First-principles data

La4PS3 (space group #221) was studied in r2SCAN+rVV10, where its wavelength at the reflectance minimum equals 600 nm and its R_min at the reflectivity dip equals 11 %.